Simulation summary

Crystal  Symmetry  System  Method  Remark  Result
ordered AlSb0.5As0.5  P-4m2  Zn_i, ordered alloy  HSE06  a lower state may be missing; spin-orbit coupling matters here, and is left out; this method missed its lab check  transition level above valence band (+2/+1) 0.39 eV; transition level below conduction band (+2/+1) 0.95 eV; transition level above valence band (+1/0) 0.88 eV; transition level below conduction band (+1/0) 0.46 eV
NH3* on Ir(111) with C5H5 preadsorbed at 1.2 nm⁻²  -  surface cell area 1.61 nm²  r²SCAN+rVV10//rev-vdW-DF2  the same calculation in rev-vdW-DF2 missed its lab check on clean surfaces  adsorption energy (negative if bound) -1.19 eV
a-SiO2 surface with 4.1 Si-CH3 moieties per nm²  -  one impact of a neutral 5 eV H atom, normal incidence (θ = 0°), target point 0.1 Å from the highest Si atom, passing 1.28 Å from H 1.7 Å above the top and 1.40 Å from C 0.8 Å above the top, slab held at 0 K, depth below the uppermost host atom (negative values above it)  r²SCAN molecular dynamics  one trajectory, not a mean; a learned potential made the glass  kinetic energy of the slab (at 13.6 fs) 0.20 eV; kinetic energy of the slab (at 14.1 fs) 0.25 eV; kinetic energy of the slab (at 16.9 fs) 0.38 eV; kinetic energy of the slab (at 19.2 fs) 0.31 eV; kinetic energy of the slab (at 21.4 fs) 0.25 eV; kinetic energy of the slab (at 62.2 fs) 0.27 eV
NiSi  Pnma  free-standing 1.17 nm thick (010) film, 7 atomic layers, with 3.5 Cl atoms/nm² adsorbed in an ordered layer on the top face, 300 K, current along [001]  RPBE on rescaled r²SCAN geometries  not checked against measurements  ballistic conductance per width (Fermi level shifted by -0.2 eV) 5.82 G₀/nm; ballistic conductance per width (Fermi level shifted by -0.1 eV) 5.89 G₀/nm; ballistic conductance per width (Fermi level shifted by +0.1 eV) 6.08 G₀/nm; ballistic conductance per width (Fermi level shifted by +0.2 eV) 5.37 G₀/nm
bare monoclinic HfO2(-111)  -  F atom (bonded to C, and to Hf of the surface) of intact adsorbed hexafluorobutadiene, coverage 0.76 per nm²  r²SCAN on r²SCAN+rVV10 geometries  at best metastable, as a reacted form is lower  Bader charge of F (ground state) -0.67 e; Bader charge of F (with the core hole, counting its charge) 0.02 e; adsorbate's gain of Bader electrons with the core hole (which overstates the charge transfer) 0.20
CH3_ad on the CoAl(110) facet terminated by both Al and Co and already bearing AlCl at a surface density of 4.4 nm⁻²  -  surface cell area 0.91 nm²  r²SCAN+rVV10//rev-vdW-DF2  the same calculation in rev-vdW-DF2 missed its lab check on clean surfaces; the slab's lower magnetic state isn't used  adsorption energy (negative if bound) -2.30 eV; change in adsorption energy from the clean surface (positive if weaker) 0.01 eV
wurtzite AlN  P63mc  Si on Al's site next to a vacancy of N, net spin 0 μB at charge +2 and 1 μB at charge +1  HSE06  the pair isn't bound at some charges  mass-weighted displacement ΔQ between the charge states (+2/+1) 2.06 amu^½ Å; largest displacement of an atom between the charge states (+2/+1) 0.23 Å
rock-salt ZrN  -  diffusion of the Ge_Zr-V_Zr complex, path: the lowest for long-range travel  PBEsol  a rival form or path lies close; not checked against measurements  migration volume (positive if pressure raises the barrier) 7.1 Å³; slope of the migration barrier with tensile biaxial strain in the (001) plane (minimum over orientations) -235 meV/%; slope of the migration barrier with tensile biaxial strain in the (001) plane (maximum over orientations) -173 meV/%; slope of the migration barrier with tensile strain under uniaxial stress along [100] (minimum over orientations) -99 meV/%; slope of the migration barrier with tensile strain under uniaxial stress along [100] (maximum over orientations) -46 meV/%